First-principles data

With DD-PBE0 on HSE06 geometries, we obtain for the complex formed by a N-on-O substitution and an Y-on-Hf substitution (NO–YHf) in monoclinic hafnium oxide (charge -1, spin 1/2, on the O site with 4 Hf at a mean 2.20 Å, about C1 symmetry, nucleus: Y with 6 O at 2.14 to 2.32 Å and 1 N at 2.45 Å, part of the defect, 2.45 Å from the atom with the most spin) (remark: this charge is never the stable one; the isotropic part lacks core polarization) an A_iso(⁸⁹Y) of -16.5 MHz and an Y-89 axial HFCC b (A∥ = a_iso + 2b) of -6.03 MHz.

With DD-PBE0 on HSE06 geometries, we obtain for Al on Si's site next to Be on Si's site in 4H-SiC (P63mc) (4H polytype, charge 0, spin 1/2, on the hexagonal site of Si and the quasi-cubic site of Si, about Cs symmetry, nucleus: C with 1 Be at 1.80 Å and 3 Si at 1.87 to 1.89 Å, 3.16 Å from the atom with the most spin) (remark: the ground state is unsure; may be spin-contaminated; rough, as it's sensitive to the k-mesh) a ¹³C isotropic hyperfine parameter a_iso of 10.6 MHz and a dipolar part of the ¹³C hyperfine interaction, (A∥ − A_iso)/2 of 2.35 MHz.

With r2SCAN+rVV10, we obtain for the band of the antisymmetric deformation of CH3 bonded to C (mixed with the bend of CH bonded to two C and Ru; 2 modes per cell) at the reacting site after the step Ru(EtCp)2 → C14H17Ru* + H* (Ru(EtCp)2 dissociates at a C-H bond of an ethyl's CH3) on Ir(111), with a quarter layer of O in fcc hollows (2×2) (1.0 nm² cell) (remark: the product may have lower forms) an assigned motion's contribution to the vibrational band of 69 %.

With DFT-r2SCAN, we obtain for Rh on Ga's site in zinc-blende GaAs (F-43m) (net spin 1 μB at charge +1 and 2 μB at charge 0) (remark: the spin is unsure; from an extrapolated curve; such barriers missed their lab check, and real ones can be far lower) a classical thermal barrier for electron capture from the 1D configuration-coordinate model, starting charge state +1 of 0.60 eV and a ΔEb for hole capture, q = 0 (classical, from potential energy curves along the configuration coordinate) of 0.12 eV.

With DFT-r2SCAN, we obtain for interstitial Bi in amorphous Pd80Si20 (relaxed from the largest voids, mean over sites) (remark: this method missed its lab check; a learned potential made the glass; single hops understate the barrier to diffusion) a minimum migration energy for one hop of 0.86 eV.

With DFT-r2SCAN, we obtain for Zn2SnO4 (P4122) with Cl at 1.56% of the O positions and a dopant density of 7.7×10^20 cm^-3 (periodic array of neutral dopants, site beside 3 Zn and 1 Sn, at the undoped r2SCAN lattice) (remark: the same calculation in HSE06 missed its lab check) a spin-orbit-induced relative change in m*_opt of the undoped host at equivalent rigid-band electron doping of 0.0 %.

With LDA on PBEsol geometries, we obtain for randomly placed Ar atoms on Sc sites in scandium trialuminide (Al3Sc) (Pm-3m) (2.9 per 100 lattice sites, or 12% of the Sc sites) a N(EF) of 0.34 states/(eV atom).

With r2SCAN+rVV10, we obtain for a C atom (bonded to 3 H and C) of intact adsorbed Si(nPr)Cl3 on W(110) (clean surface) (coverage 0.88 per nm²) (remark: at best metastable, as a reacted form is lower) a shortest C–H bond length of 1.09 Å, a maximum C–H bond length of 1.10 Å, a C–C bond length of 1.52 Å and a vertical distance above the highest heavy atom of the adsorbate-free surface of 3.9 Å.

With harmonic transition-state theory on RPBE//rev-vdW-DF2, we obtain for the decomposition of surface-bound HCOOH to surface-bound COOH and H on Mo(321) with 3.0 coadsorbed (CH3)3CN per nm² (1.67 nm² cell) (remark: the layer has a lower arrangement that the search missed; counts from the reactant's rearranged layer; the search may have missed a lower arrangement of the layer; any barrier to entering the layer is left out) a log10 of the reactive sticking coefficient at 300 °C, neglecting site blocking by the layer of -5.9.

Calculations on the reaction Zr(CH3)2Cp2(g) + 37/6 SiH2Cl2(g) → ZrSi2(s) + CpH(g) + 25/6 SiCl2(g) + 7/2 C2H4(g) + 13/6 H2(g) + 4 HCl(g) with r2SCAN+rVV10//rev-vdW-DF2 (remark: this method missed its lab check, putting depositions too far uphill) yield a reaction energy from total electronic energies of 11.98 eV, a Gibbs free energy change at 200 °C for gaseous reactants and products each at 1 bar of 6.54 eV, a Gibbs free energy change at 300 °C for gaseous reactants and products each at 1 bar of 5.46 eV and a Gibbs free energy change at 400 °C for gaseous reactants and products each at 1 bar of 4.38 eV.

Calculations on a Ga atom (bonded to 4 O at 1.81 to 1.85 Å) in a-InGaO (In:Ga = 1:5) (defect-free, quenched sample 8) with r2SCAN with semicore states (remark: such values missed their lab check; a learned potential made the glass; the sign means little, as η is near 1) yield a nuclear quadrupole coupling constant C_Q of ⁷¹Ga of 6.6 MHz.

With HSE06 on r2SCAN geometries, we obtain for interstitial La in amorphous Al3O3N (Fermi level at mid-gap) (remark: not checked against measurements; a learned potential made the glass) a most stable charge state of 3 e.

With rev-vdW-DF2, we obtain for SiH3 adsorbed on Ni-terminated δ-Ni2Si(100) (axes b < a < c) precovered with 22.9 Ni per nm² (1.05 nm² cell) a smallest bond length between Si of the adsorbate and Ni of the surface of 2.24 Å, a smallest bond length between H of the adsorbate and Ni of the surface of 1.58 Å and a maximum Si-H bond length within the adsorbate of 1.70 Å.

Calculations on the reactant complex of the gas-phase protolysis MoH2Cp2 + CH3CH2OH → MoH(CH3CH2O)Cp2 + H2 (singlet) with ωB97M-V//ωB97X-D3(BJ) (remark: not checked against measurements) yield a ΔH_298 with respect to the isolated reactants of -30.7 kJ/mol.

Calculations on rock-salt MgO with 8 Cd for Mg in 16 formula units (one quasi-random cell, stress-free, space group P1, pseudocubic axes a ≤ b ≤ c) with DFT-PBEsol (remark: the same calculation in PBEsol on the r2SCAN+rVV10 structure missed its lab check; the gap is narrow, which makes responses unsure) yield a high-frequency dielectric constant along a of 4.82, a relative permittivity at optical frequencies for E ∥ b of 4.82 and an ε^∞_cc of 4.83.

With r2SCAN-D4//ωB97X-D3(BJ), we obtain for gas-phase e⁻ + CoCl2(tetrahydrofuran) → CoCl(tetrahydrofuran)⁺ + Cl + 2 e⁻ (thf: tetrahydrofuran) (remark: not checked against measurements) a thermochemical threshold at 0 K of 10.78 eV.